{"formula": "Bi2 O6 Pb1 Sn1", "sg": "R3, #146", "xc": "DFT-PBEsol", "hole eff. mass (directional harmonic avg.) [mₑ]": 3.035}
{"formula": "C8H4Cr2Se8P2", "sg": "Cmce, #64", "xc": "rVV10", "hole eff. mass (directional harmonic avg.) [mₑ]": 0.849}
{"formula": "KLiTeBr4Cl2", "sg": "C2", "xc": "vdW-DF-cx", "remark": "doubtful", "hole eff. mass (directional harmonic avg.) [mₑ]": 4.153}
{"formula": "KMgSbBr2Cl4", "sg": "C2", "xc": "DFT (LDA)", "remark": "doubtful", "hole eff. mass (directional harmonic avg.) [mₑ]": 3.528}
{"formula": "AlAsSiS", "sg": "P3m1", "case": "+1% biaxial strain in the (0001) plane, other dimensions held", "xc": "LAK", "hole eff. mass (directional harmonic avg.) [mₑ]": 0.581, "optical transition energy (median) [eV]": 5.486}
{"formula": "Pb5 Sn2 Te7", "sg": "Immm, #71", "xc": "SOGGA", "remark": "doubtful", "hole eff. mass (directional harmonic avg.) [mₑ]": 0.083}
{"formula": "BeGa2Te4", "sg": "I-4", "case": "-1% biaxial strain in the (001) plane", "xc": "DFT-PBEsol", "hole eff. mass (directional harmonic avg.) [mₑ]": 0.212, "E_strained − E_unstrained [meV atom⁻¹]": 1.445, "average of the two in-plane principal stresses (tension taken as positive) [GPa]": -0.747}
{"formula": "C5H8Se3", "sg": "C2/c, #15", "xc": "r²SCAN+D3(BJ)", "hole eff. mass (directional harmonic avg.) [mₑ]": 1.909}
{"formula": "keatite (SiO2)", "sg": "P43212", "case": "+3.6% shear strain between [001] and [110]", "xc": "DFT-r2SCAN", "remark": "doubtful", "hole eff. mass (directional harmonic avg.) [mₑ]": 3.371}
{"formula": "Cl6 Na2 Pu1", "sg": "C2/m, #12", "xc": "DFT-HSE06", "remark": "doubtful", "hole eff. mass (directional harmonic avg.) [mₑ]": 2.069}
{"formula": "Ba1 Br6 La1 Na1", "sg": "P3, #143", "case": "-1% biaxial strain in the (0001) plane", "xc": "r²SCAN+D4", "remark": "doubtful", "hole eff. mass (directional harmonic avg.) [mₑ]": 1.854}
{"formula": "Ca3 O6 W1", "sg": "P2_1/c, #14", "case": "+2.4% uniaxial strain along [100], other dimensions held", "xc": "DFT-r2SCAN", "remark": "doubtful", "hole eff. mass (directional harmonic avg.) [mₑ]": 3.893}
{"formula": "I2 K1 Tl1", "sg": "R-3m, #166", "xc": "vdW-DF-cx", "hole eff. mass (directional harmonic avg.) [mₑ]": 0.993}
{"formula": "La2ScAlO6", "sg": "P-6m2", "xc": "SOGGA", "hole eff. mass (directional harmonic avg.) [mₑ]": 1.460}
{"formula": "Li1 O2 Sc1", "sg": "R-3m, #166", "xc": "PBEsol+U", "remark": "doubtful", "hole eff. mass (directional harmonic avg.) [mₑ]": 1.130}
{"formula": "Al1 As3 Ga3 P1", "sg": "P3m1, #156", "case": "+2% biaxial strain in the (10-10) plane, other dimensions held", "xc": "DFT-r2SCAN", "hole eff. mass (directional harmonic avg.) [mₑ]": 0.181, "E_strained − E_unstrained [meV atom⁻¹]": 9.826, "average of the two in-plane principal stresses (tension taken as positive) [GPa]": 3.498}
{"formula": "ScGaN2", "sg": "Cm", "case": "on the lattice of ScAlN2", "xc": "DFT-PBEsol", "hole eff. mass (directional harmonic avg.) [mₑ]": 0.332}
{"formula": "C2H12Ga2N2", "sg": "P2_1/c, #14", "xc": "r²SCAN+D3(BJ)", "remark": "doubtful", "hole eff. mass (directional harmonic avg.) [mₑ]": 2.340}
{"formula": "Mo2 Se3 Te5 W2", "sg": "P3m1, #156", "case": "-4.5% biaxial strain in the (0001) plane, other dimensions held", "xc": "optB88-vdW", "hole eff. mass (directional harmonic avg.) [mₑ]": 0.567}
{"formula": "Bi1 Cs1 Na2", "sg": "Fm-3m, #225", "case": "on the lattice of CsNa2Sb", "xc": "DFT (LDA)", "hole eff. mass (directional harmonic avg.) [mₑ]": 0.086, "VRH shear modulus G [GPa]": 14.36, "modulus of elasticity (Hill average) [GPa]": 36.07, "C11 [GPa]": 48.76, "C12 [GPa]": 12.53}
{"formula": "C1 S2", "sg": "Pbcn, #60", "xc": "MGGAC", "hole eff. mass (directional harmonic avg.) [mₑ]": 1.517}
{"formula": "Ge1 In2 Te4", "sg": "I-4, #82", "xc": "DFT-PBEsol", "hole eff. mass (directional harmonic avg.) [mₑ]": 0.543}
{"formula": "K3 Na1 Nb4 O12", "sg": "Im-3m, #229", "xc": "GLLB-SC", "remark": "doubtful", "hole eff. mass (directional harmonic avg.) [mₑ]": 1.763}
{"formula": "As6 Bi1 K3 Se12", "sg": "P-3, #147", "xc": "DFT-PBEsol", "hole eff. mass (directional harmonic avg.) [mₑ]": 1.424}